Simulation summary

crystal & symmetry & theory & remark & average electron effective mass [m_e] \\
\hline
Sr$_2$ScNbO$_6$ & Fm$\bar{3}$m, No. 225 & r2SCAN+D3(BJ)-ATM & - & 0.62 \\
K$_2$Li$_2$ZrTe$_4$ & C222, No. 21 & DFT (LDA) & - & 0.88 \\
Ba$_2$CaSnTe$_4$ & P2/m, No. 10 & DFT (r2SCAN) & doubtful & 0.41 \\
K$_3$NaC$_4$N$_4$ & Fmm2, No. 42 & DFT (PBEsol) & doubtful & 1.63 \\
Ag$_2$ZnSiS$_2$Se$_2$ & C2, No. 5 & DFT (r2SCAN) & - & 0.18 \\
ZnV2O6 & Amm2 & DFT (r2SCAN) & - & 1.77 \\
RbTlSiSe$_3$ & P1, No. 1 & DFT (LDA) & - & 0.61 \\
MgTeO$_4$ & I$\bar{4}$, No. 82 & HSEsol & - & 0.68 \\
K$_3$Na$_3$Sb$_2$AsH$_3$ & R3, No. 146 & DFT (r2SCAN) & - & 0.27 \\
CuIrS$_2$ & P2$_1$/m, No. 11 & N12 & doubtful & 0.36 \\
GaGeIO$_6$ & P312, No. 149 & HLE17 & - & 0.65 \\
GaAl2As3 & Cmc21 & LMBJ & - & 0.23 \\
Hg$_3$As$_2$Br$_2$ & P$\bar{1}$, No. 2 & r2SCAN+D3(BJ) & doubtful & 0.42 \\
CdGa$_2$SiO$_6$ & R3, No. 146 & optB88-vdW & - & 0.22 \\
MgIn$_2$HfO$_6$ & R3, No. 146 & DFT (r2SCAN) & - & 0.34 \\
Au$_2$HgCl$_2$Br$_2$ & C2, No. 5 & MVS & - & 0.44 \\